Simulation summary

Compound  Case  Functional  Remark  Ru 3d5/2 binding energy (referenced to the Fermi level, calibrated to one measured line) [eV]  XPS chemical shift of Ru 3d5/2 from the substrate component [eV]  Ru 3d5/2 initial-state shift vs. the substrate line [eV]  Ru 3d5/2 core-level shift from the substrate line (final-state part only) [eV]
Ru(0001)-(2×2) with 0.25 ML of O in hcp sites  surface Ru atom (bonded to O and 9 Ru, and to O of the adsorbate; 1.1 Å below the adsorbate-free surface's top heavy atom; one of 4 alike) beside reacted O3 (split into O (on Ru) and O2 (on Ru)), coverage 0.99 per nm²  r²SCAN ΔSCF on r²SCAN+rVV10 geometries  other products may be lower  280.30  0.30  0.34  -0.04